Calculated properties

With DFT (r2SCAN), we obtain for BeCdGe2Sb4 in I-4 a rigidity modulus of 31 GPa and an elastic modulus of 77 GPa. With DFT (r2SCAN), we obtain for tetragonal HfTiRe in P4/nmm a mass density of 12.90 g/cm³, an energy relative to the most stable decomposition products of 110 meV per atom, a cohesive energy of 6.46 eV/atom and a Fermi-level density of states of 0.55 per eV per atom. With r2SCAN+U, we obtain for the (1-10) surface of Mg4Mn5Te3O18 in P-1 a surface energy γ of 1.08 J/m². Calculations on LiI·H2O in Pmma (scheme: MBD-FI, parts: layers) with HSE06+MBD-FI (on r2SCAN+rVV10's structures) (remark: unreliable with an alkali metal) yield an exfoliation energy at the HSE06+MBD-FI level of 26.7 meV/Å^2. Calculations on a neutral O-site vacancy in monoclinic ZrTi2O in Cc with DFT (r2SCAN) yield a ΔM_tot per vacancy of 0.00 μ_B. Calculations on hexagonal CdS in P63mc with r2SCAN+rVV10 yield a mass density of 4.79 g/cm³, an energy relative to the most stable decomposition products of -394 meV per atom and a cohesive energy of 2.99 eV/atom. As measured, CdS (hexagonal, P63mc) has a density of 4.82 g/cm³ (298 K). As measured, CdS (phase not stated) has a cohesive energy of 132 kcal/mol (four-coordinate structure). With the study of a defect (r2SCAN, against HSE06's band edges), we obtain for a substitutional Fe impurity at the Si site in orthorhombic SiO2 in Ibam a defect formation energy at mid-gap under the most favorable growth conditions of 1.21 eV. Calculations on the (116) face of tetragonal CuIn2AsTe2 in I-4m2 with DFT (r2SCAN) yield a surface energy γ of 0.42 J/m². Calculations on Hg4SeS3 in P3121 with DFT (r2SCAN) yield a mass density of 7.78 g/cm³, an energy relative to the most stable decomposition products of 4 meV per atom and a cohesive energy of 1.90 eV/atom. Calculations on trigonal ZnCoB4C16N16 in P-3m1 with r2SCAN+rVV10 yield a bulk modulus of 22 GPa. With r2SCAN+rVV10, we obtain for the (010) surface of Zn3TeSe2 in Cc a semilocal EA of 3.86 eV and a semilocal ionisation potential IP = E_vac − EV of 5.66 eV. Calculations on BiS2 in C2/m with vdW-DF3-opt2 yield an enthalpy of formation of -0.35 eV/atom. Calculations on cubic Ca6GeO8 in Fm-3m with r2SCAN, quasi-harmonic to first order yield a r2SCAN-calculated average linear thermal expansivity at T = 300 K of 10.3 10⁻⁶/K, an average linear thermal expansion coefficient from 300 to 1000 K calculated with r2SCAN of 11.7 10⁻⁶/K, a r2SCAN Grüneisen parameter γ at 300 K of 1.43 and a r2SCAN thermal pressure coefficient at 300 K of 3.47 MPa/K. With DFT (r2SCAN), we obtain for orthorhombic Tm2Ni4Ga3 in Cmce an average volume per atom of 15.0 Å³ per atom. With DFT (r2SCAN), we obtain for Nowotny–Juza LiZnAs a rigidity modulus of 47 GPa and an elastic modulus of 112 GPa. Calculations on rhombohedral Ni4Ga3Ge in R3 with DFT (PBEsol) yield an electron-phonon resistivity at 300 K of 12.8 micro-ohm cm.